Calculated properties

Within HSE06 on r2SCAN geometries, Mo_Ga-doped α-Ga<sub>2</sub>O<sub>3</sub> (R-3c) at 3.12% Ga-site occupancy (1.3×10^21 cm^-3) (periodic charge-neutral doping, pristine r2SCAN lattice constants, SOC not included) (remark: not checked against measurements) is found to have a calculated band gap of the undoped host of 4.616 eV.
Within HSE06 on r2SCAN geometries, vanadium-doped silicon (Fd-3m) with a substitutional dopant concentration of 7.7×10²⁰ cm⁻³ (1.56 at.%) (periodic charge-neutral doping, pristine r2SCAN lattice constants, SOC not included) (remark: not checked against measurements) is found to have a calculated band gap of the undoped host of 1.142 eV.
Within HSE06 on r2SCAN geometries, V-doped Ge (Fd-3m, 3.12 at.% substitutional V, 1.4×10²¹ cm⁻³) (periodically doped with neutral impurities, r2SCAN cell parameters from before doping, excluding SOC, CB edge read at the L point) (remark: not checked against measurements; the band edge that is followed isn't the host's outermost in this method) is found to have a calculated band gap of the undoped host of 0.733 eV.
the P-4m2 phase of Si<sub>3</sub>Ge with beryllium substituted for 6.25% of its germanium atoms (7.5×10²⁰ dopants per cm³) (non-SOC calculation, ordered alloy host at its undoped r2SCAN lattice constants, periodic neutral impurity array) was studied in LAK on r2SCAN geometries (remark: not checked against measurements), where its calculated band gap of the undoped host equals 0.929 eV.